| Crystal | Symmetry | Case | Theory | Remark | Result |
|---|---|---|---|---|---|
| Ba2AuTe2F2 | P-4m2, tetragonal | antimony replacing tellurium (Sb_Te), 1 in 8 | r²SCAN | - | lattice constant a 4.630 Å; lattice constant c 8.743 Å; mean distance from the doped site to its 2 nearest neighbours 2.588 Å; change in volume per atom 0.166 % |
| InSbSTe2 | P1 | - | MS0 | - | calculated widest gap near the Fermi level 0.314 eV; calculated gap between filled and empty levels 0.314 eV |
| Hf5VC2N4 | P3m1, trigonal | neutral hafnium-on-vanadium antisite (Hf_V), 48-atom cell | GGA-PBEsol | doubtful: the cells may differ in a second way, such as a distortion that only some of them made, so their differences needn't come from the stated change | density of states within about 0.4 eV of the Fermi level 0.292 states/eV per atom |
| NiAs-type TiSe | P63/mmc | Ag substituting for Ti, 1 in 18 | DFT-LDA | doubtful: it includes the strain energy of another functional's geometry | substitution energy 3.16 eV |
| SnGeS3 | P2_1/c, monoclinic | isolated sheet, 1 layer | r²SCAN+rVV10 | - | ionization energy 5.90 eV |
| Ge2ZrF8 | C2/m | O substituting for F (site 3 of 3), 1 in 32 | LC-ωPBE | - | calculated gap between filled and empty levels 8.127 eV; net spin moment of the cell 1 μB; largest spin moment on one atom 0.216 μB |
| Sc6MoAs2 | P-62m, hexagonal | (10-10) surface, 18.8 Å film | HSE | - | density of states within about 0.2 eV of the Fermi level 0.432 states/eV per atom |
| Zr4NiPtGe2Si2 | Cm | - | GGA-PBEsol | - | calculated band gap 0.00 eV |